Simulation summary

1. O-terminated TiN(111) with 1 ML O on the sites of the next N layer and H on 1/3 of the O atoms, bis(ethylcyclopentadienyl)ruthenium adsorbed on a full inhibitor layer of trimethoxy(propyl)silane (bound by Si(nPr)(OMe)3 + H* → SiC5H13O2* + CH4O; 1.8 per nm²), surface cell area 1.62 nm²: r2SCAN+rVV10 shortest distance from the molecule's H to an inhibitor's H 2.21 Å, height of the precursor's Ru above the undisturbed layer's top heavy atom 0.4 Å, net Bader charge of the adsorbed molecule 0.02 e
2. a-InGaZnO4 cooled at a rate of 3 × 10¹² K/s, Ga atom (neighbours O at 1.86, 1.86 and 1.87 Å; H at 1.54 Å; nearest metal Zn at 2.85 Å; 1.54 Å from the defect) at an O vacancy holding one H (charge -1; as H on metal; the missing O was bonded to 2 Ga and 1 Zn; nearest metals Ga at 1.6 Å, Zn at 1.7 Å, Ga at 2.1 Å, Ga at 3.1 Å and Zn at 3.5 Å): HSE06 on r2SCAN geometries (remark: such values missed their lab check; a learned potential made the glass; it may ionize in a larger cell; metals trap two of the electrons, and in HSE06 such forms are almost never as stable as charge +1) quadrupole coupling C_Q of ⁷¹Ga -22.7 MHz, field-gradient asymmetry η 0.54